Computed values

Within RPBE//r2SCAN+rVV10, the etch step *RhF3 + *F → RhF4(g) (the Rh is an adatom, and takes F from the terrace) on Rh(111) + 4.0 F nm⁻² (terrace) (0.99 nm² surface cell) (remark: not checked against measurements; a higher saddle may lie on the way; its electronic state is in doubt; r2SCAN+rVV10's magnetism here may be an artefact; the open-shell product is less sure) is found to have an overall barrier (largest rise from any state to a later one, desorption included) of 2.11 eV. Within BEEF-vdW on rescaled rev-vdW-DF2 geometries, C diffusion into the Si-terminated Mo3Si(110) surface (1.5 C atoms/nm², from the lowest-energy site within 2.15 Å below the surface to the lowest-energy site at a depth of 2.15–4.3 Å) (remark: not checked against measurements) is found to have an overall barrier (without zero-point energy) of 1.66 eV. Within rev-vdW-DF2, outward H diffusion at the Si-terminated (112) surface of tetragonal WSi2 (1.2 H atoms/nm², from the lowest-energy site at a depth of 2.15–4.3 Å to the lowest-energy site within 2.15 Å below the surface) (remark: not checked against measurements) is found to have an overall barrier (without zero-point energy) of 0.06 eV, a zero-point correction to the barrier of -0.04 eV and a rate prefactor (300 °C) of 1.1e+13 s⁻¹. Within rev-vdW-DF2, out-diffusion of carbon at the (100) face of iridium (1.7 C atoms/nm², from the lowest-energy site at a depth of 2.15–4.3 Å to the lowest-energy site within 2.15 Å below the surface) (remark: the real surface reconstructs, unlike this one) is found to have an overall barrier (without zero-point energy) of 1.85 eV, a zero-point correction to the barrier of -0.01 eV and a rate prefactor (300 °C) of 7e+12 s⁻¹. Within HSE06-D3(BJ)//r2SCAN+rVV10, the etch step (*Si)SiH2Cl + H(g) → *Si• + SiH3Cl(g) (H• breaking the last Si-Si back bond) on Si(111) whose top-layer Si atoms each carry one H (1.15 nm² surface cell) (remark: this method missed its lab check on barriers; no saddle was found; semilocal DFT tends to lower or remove radicals' barriers) is found to have an overall barrier (largest rise from any state to a later one, desorption included) of 0.38 eV. Within BEEF-vdW on rescaled rev-vdW-DF2 geometries, migration of the O atom from a deeper site toward the Si-terminated (10-12) surface of TaSi2 (1.0 O atoms/nm², from the lowest-energy site at a depth of 2.15–4.3 Å to the lowest-energy site within 2.15 Å below the surface) (remark: not checked against measurements) is found to have an overall barrier (without zero-point energy) of 0.09 eV. The reaction O-H* + Hf(NEtMe)4 → O-Hf(NEtMe)3* + HNEtMe (first ligand exchange) on hydroxylated (-111) surface of monoclinic HfO2, bearing 2.3 terminal and 2.3 bridging OH groups per square nanometre (1.31 nm² surface cell) was studied in HSE06-D3(BJ)//r2SCAN+rVV10 (remark: r2SCAN+rVV10 missed its lab check on barriers; a lower path may exist; includes a rearrangement after desorption), where its overall barrier (largest rise from any state to a later one, desorption included) equals 0.19 eV. Within r2SCAN+rVV10, the reaction PH3(g) + Cl* → PH2* + HCl(g) (exchange with a surface group; the two bonds swap partners) at a surface Ge atom next to Si on Si(001)-(2×1)-Cl surface (2.36 nm² surface cell) (remark: not checked against measurements; includes a rearrangement after desorption) is found to have an overall barrier (largest rise from any state to a later one, desorption included) of 0.67 eV. Within rev-vdW-DF2//r2SCAN+rVV10, the etch step *TiCl2 + *Cl → TiCl3(g) (the Ti is an adatom, and takes Cl from the terrace) on Ti(0001) + 0.8 Cl nm⁻² (terrace) (1.19 nm² surface cell) (remark: not checked against measurements; its electronic state is in doubt; other bonds change too; r2SCAN+rVV10's magnetism here may be an artefact; the open-shell product is less sure) is found to have an overall barrier (largest rise from any state to a later one, desorption included) of 5.25 eV. Within r2SCAN+rVV10 on rescaled rev-vdW-DF2 geometries, outward diffusion of N at the Si-terminated C54-TiSi2(111) surface (axes a < b < c, 1.5 N atoms/nm², from its most stable site up to 2.15 Å deep to that on the surface) (remark: not checked against measurements; the clean surface is partly reconstructed) is found to have an overall barrier (without zero-point energy) of 0.53 eV. Within RPBE on rescaled rev-vdW-DF2 geometries, inward diffusion of H at the Si-terminated IrSi(011) surface (axes b < a < c, the most weakly bound atom of an adsorbed layer of 10.2 H atoms/nm² (8 per cell), with the others left on the surface, from its most stable site up to 2.15 Å deep to that 2.15 to 4.3 Å deep) (remark: not checked against measurements; a whole plane shifted sideways, so it may depend on the slab's size) is found to have an overall barrier (without zero-point energy) of 0.44 eV. Within HSE06-D3(BJ)//r2SCAN+rVV10, the etch step (*O)SiF3 + NH3(g) → *OH + SiF3(NH2)(g) (NH3 breaking the last Si-O back bond; once the site has reacted with 1 HF) on SiO2(0001) (α-quartz, 9.7 geminal SiOH/nm²) (1.44 nm² surface cell) (remark: r2SCAN+rVV10 missed its lab check on barriers; a better way to the gas may need less; a higher saddle may lie on the way) is found to have an overall barrier (largest rise from any state to a later one, desorption included) of 1.57 eV.